formula	symmetry	system	method	remark	A_iso(¹³C) [MHz]	dipolar ¹³C hyperfine coupling constant T (A∥ = a_iso + 2T) [MHz]	Voronoi spin population of the atom [electrons]
C	Fd-3m, no. 227	N-Sn pair (NC–SnC), charge 0, spin 1/2, about Cs symmetry, nucleus: C with 4 C at 1.53 to 1.55 Å, 2.35 Å from the atom with the most spin	PBEsol on HSE06 geometries	-	13.8	1.30	0.013
4H-SiC	P63mc	Cl on C's site next to vanadium (V, which isn't a vacancy) on Si's site, 4H polytype, charge -1, spin 3/2, on the hexagonal site of C and the hexagonal site of Si, about Cs symmetry, nucleus: C with 4 Si at 1.87 to 1.90 Å, 3.3 Å from the atom with the most spin, mean of 2 alike	PBEsol on HSE06 geometries	-	5.16	1.05	0.029
monoclinic HfO2	P21/c	C on O's site next to Zr on Hf's site, charge -1, spin 1/2, on the O site with 4 Hf at a mean 2.20 Å, about C1 symmetry, nucleus: C with 3 Hf at 2.15 to 2.27 Å and 1 Zr at 2.18 Å, part of the defect and with the most spin	DD-PBE0 on HSE06 geometries	this charge is never the stable one	20.3	58.5	0.693
sinoite (N2OSi2)	-	C-N pair (CN–NO), charge +1, spin 1/2, about C1 symmetry, nucleus: C with 1 N at 1.48 Å and 3 Si at 1.83 to 2.02 Å, part of the defect, 1.48 Å from the atom with the most spin	DD-PBE0 on HSE06 geometries	-	6.10	28.2	0.277
monoclinic O2Zr	-	C-Sr pair (CO–SrZr), charge -1, spin 1/2, on the O site with 3 Zr at a mean 2.09 Å, about C1 symmetry, nucleus: C with 1 O at 1.44 Å and 2 Zr at 2.16 to 2.27 Å, part of the defect and with the most spin	PBEsol on HSE06 geometries	-	52.7	54.8	0.629